Simulation summary

[r²SCAN+rVV10] defect chalcopyrite CdAl2Te4, 600 K: cubic forces at classical thermal displacements percent of harmonic = 27, four phonon percent of heat carrying phonons scattering = 16, tunnelling percent of conductivity = 4
[r2SCAN] Ba2Cu3O5 in Cmmm, at 300 K: cubic forces at classical thermal displacements percent of harmonic = 19, four phonon percent of heat carrying phonons scattering = 6, tunnelling percent of conductivity = 7
[r2SCAN] barium copper fluoride Ba2CuF6 in Cmce, #64, 300 K: cubic forces at classical thermal displacements percent of harmonic = 22, four phonon percent of heat carrying phonons scattering = 27, tunnelling percent of conductivity = 38
[r²SCAN+U] neodymium manganese oxide NdMnO3 in Pnma, #62, 600 K: cubic forces at classical thermal displacements percent of harmonic = 21, four phonon percent of heat carrying phonons scattering = 8, tunnelling percent of conductivity = 18
[r2SCAN] zinc aluminum selenide ZnAl2Se4 in Fd-3m, #227, 300 K: cubic forces at classical thermal displacements percent of harmonic = 17, four phonon percent of heat carrying phonons scattering = 5, tunnelling percent of conductivity = 5
[r²SCAN+U] cobalt vanadium oxide CoVO4 in C2/m, #12, 300 K: cubic forces at classical thermal displacements percent of harmonic = 13, four phonon percent of heat carrying phonons scattering = 4, tunnelling percent of conductivity = 2
[r²SCAN+rVV10] InSbS in C2/m, at 600 K: cubic forces at classical thermal displacements percent of harmonic = 26, four phonon percent of heat carrying phonons scattering = 18, tunnelling percent of conductivity = 4
[r2SCAN] lithium silver ruthenium oxide LiAg3Ru2O6 in C2/m, #12, 300 K: cubic forces at classical thermal displacements percent of harmonic = 18, four phonon percent of heat carrying phonons scattering = 16, tunnelling percent of conductivity = 3